Computed values

| crystal | case | method | remark | areal density of contacts from the film's Sn to the electrode's Pt [per nm²] | shortest length of contacts from the film's Sn to the electrode's Pt [Å] | mean length of contacts from the film's Sn to the electrode's Pt [Å] |
|---|---|---|---|---|---|---|
| polar tetragonal (P4mm) PbTiO<sub>3</sub>(001) slab between the (001) faces of two short-circuited platinum electrodes | 17 cation planes thick, ending in TiO2, fcc Pt strained to fit the film, abrupt single-domain model, with Sn in place of all the outermost cations at its top interface, polarized toward the top interface, at the interface that the polarization points toward | r2SCAN+rVV10 | not checked against measurements | 26.6 | 2.93 | 2.93 |